With DFT (LDA), we obtain for SnSi2O6 (C222, #21) (33% unlike-species pairs, P2 ordering) (remark: doubtful: it includes the strain energy of another functional's geometry) an energy relative to the C222 ordering with 67% unlike pairs of 4.052 meV per atom.